First-principles data

K<sub>2</sub>RbH<sub>2</sub>F (space group I4/mmm), +1.5% biaxial strain in the (001) plane, other dimensions held | r2SCAN | calculated smallest direct gap 4.260 eV
CdSe (cadmium selenide) (space group P3<sub>1</sub>21) | HSE06 (remark: doubtful: the result may owe much to the strain of another method's geometry) | calculated smallest direct gap 1.204 eV [lab value: CdSe (wurtzite, P63mc): band gap = 1.75 eV (298 K)]
Al<sub>4</sub>GaAs<sub>4</sub>P (space group I-4m2) | BLYP | calculated smallest direct gap 1.649 eV
ZnCdCs<sub>2</sub>F<sub>6</sub> (space group Fm-3m) | MS2 | calculated smallest direct gap 3.673 eV